{"compound": "La2CuTiS6", "space_group": "Fm-3m", "method": "MACE-MPA-0 (machine-learned potential)", "energy of formation [eV per atom]": -1.26}
{"compound": "Hg5Se4Te", "space_group": "I-4m2", "system": "-2% uniaxial strain along [001]", "method": "MACE-MPA-0 (machine-learned potential)", "energy relative to the unstrained cell [meV/atom]": 0.716, "uniaxial stress, positive in tension [GPa]": -0.343}